Computed values

Calculations on SrClBr [R-3m] (-0.5% biaxial strain in the (11-20) plane) with r2SCAN yield a static dielectric constant of 7.6.
With r2SCAN, we obtain for Ag3NbS2Te2 [Cmm2, No. 35] a static dielectric constant of 6.3.
With r2SCAN, we obtain for Mg2Sb2S4BrCl [Cm] a static dielectric constant of 19.2.
Calculations on the Mg-Ti-Rh-Ga compound MgTiRhGa [F-43m, No. 216] with PBEsol yield a static dielectric constant of 39.7.
With PBEsol, we obtain for Cs3SbTe3 [R3m, No. 160] (remark: doubtful) a static dielectric constant of 8.9.
With PBEsol, we obtain for RbY2TlS4 [P-6m2] a static dielectric constant of 14.9.
Calculations on CsKNa2Te2 (cesium potassium sodium telluride) [P-3m1, No. 164] with r2SCAN yield a static dielectric constant of 8.3.
With r2SCAN, we obtain for MgZnBe2Se4 [I-4] a static dielectric constant of 8.2.
With PBEsol, we obtain for LaLuO3 [Pnma] (+2% uniaxial strain along [100], other dimensions held) a static dielectric constant of 38.0. In experiments on unstrained LaLuO3 (perovskite, Pnma), the static permittivity is 22 (single crystal).
Calculations on IGZO (InGaZnO4) [R3m, No. 160] (+0.75% [1-100] uniaxial strain) with r2SCAN yield a static dielectric constant of 10.6.
With r2SCAN, we obtain for RbKAgAs (rubidium potassium silver arsenide) [P21/m, No. 11] a static dielectric constant of 10.4.
Calculations on Na2MgHgF6 (sodium magnesium mercury fluoride) [R3, No. 146] (+1% [1-100] uniaxial strain, lateral dimensions fixed) with PBEsol yield a static dielectric constant of 7.1.